Computed values

ThRh4Zn3 [R-3m]
functional: r²SCAN, harmonic
highest phonon at Γ without the LO shift by r2SCAN: 241 cm⁻¹
most imaginary phonon (negative, or 0 if there is none) by r2SCAN: -49 cm⁻¹
lowest optical phonon at Γ (negative if imaginary) by r2SCAN: 73 cm⁻¹
top of the phonon spectrum by r2SCAN: 247 cm⁻¹
lowest phonon among the waves that double the cell (negative if imaginary) by r2SCAN: -49 cm⁻¹

CeRh₄Zn₃ [R-3m]
functional: r²SCAN, harmonic
highest phonon at Γ without the LO shift by r2SCAN: 225 cm⁻¹
most imaginary phonon (negative, or 0 if there is none) by r2SCAN: -14 cm⁻¹
lowest optical phonon at Γ (negative if imaginary) by r2SCAN: 62 cm⁻¹
top of the phonon spectrum by r2SCAN: 228 cm⁻¹
lowest phonon among the waves that double the cell (negative if imaginary) by r2SCAN: -14 cm⁻¹